Computed values

When a (010)-oriented surface of SrSnS₂ [P2₁/c, monoclinic] (17.5 Å thick film) is calculated with PBEsol, the ionization potential (IP) is 3.80 eV.
When CaCu5-type GdCo₅ is calculated with r²SCAN (remark: doubtful: it includes the strain energy of another functional's geometry), the E_form is -0.02 eV per atom.
We ran PBE on ZnHfO3 [R3c] and found that its elastic constant C33 is 256.1 GPa, its elastic constant C44 is 87.37 GPa, its VRH Poisson's ratio is 0.309, its longitudinal wave velocity of the polycrystalline aggregate is 6.060 km/s, its shear sound speed (polycrystalline) is 3.186 km/s and its Debye temperature from elastic constants is 465.0 K.
When Sn3ZnO4 [Amm2] is calculated with MACE-MPA-0+D3(BJ) (machine-learned potential), the Voigt–Reuss–Hill shear modulus is 16.13 GPa, the polycrystalline Young's modulus (Hill) is 42.56 GPa and the VRH Poisson's ratio is 0.319.
We ran PBE on Cs₂NiPd₂Se₄ [Fmmm, orthorhombic] and found that its computed electronic band gap is 0.76 eV.
When N incorporated on the O sublattice (N_O) (site 1 of 2) in HfZrSi₂O₈ [I-4m2, tetragonal] (N doping level: 12.5%) is calculated with PBE (remark: doubtful), the max. atomic spin moment ms is 0.531 μ_B.
When a (010)-oriented surface of WP₂ [Cmc2₁, orthorhombic] (11.2 Å thick film) is calculated with RPBE (remark: doubtful: it includes the strain energy of another functional's geometry), the E_surf is 1.24 J m-2.
When Fe₃Co₂Ni [Cmmm, orthorhombic] is calculated with PBE, the lattice parameter along the a axis is 3.896 Å, the unit-cell parameter b is 11.70 Å, the lattice parameter c is 3.022 Å, the ρ is 8.299 g/cc, the mean nearest-neighbor separation is 2.455 Å and the minimum interatomic distance is 2.445 Å.
When the (100) surface of PbSn4Se5 [I4/mmm] (6.3 Å film) is calculated with r²SCAN, the E_vac − EF is 4.28 eV.
When In2BrI [Amm2] is calculated with LDA, the lowest zone-center optical phonon frequency (negative if imaginary) is 18.63 1/cm.
When ZnCdC₂O₆ [R-3, rhombohedral] is calculated with PBE+D3(BJ) (remark: doubtful: it includes the strain energy of another functional's geometry), the E_mix (ref. CdCO₃ and ZnCO₃, both R-3c) is -0.259 meV atom⁻¹.
We ran PET-OMat-S (machine-learned potential) on the (11-20) surface of HfMoN2 [P-6m2] (4.5 Å film) and found that its E_surf is 1.19 J m-2.